Computed values

PBEsol predicts that a substitutional Pb impurity at the Al site (Pb_Al) in AlNb₄TiC₂ in #187 (1 of 4 replaced) has a mean distance between the dopant and its 12 nearest neighbours of 3.001 Å.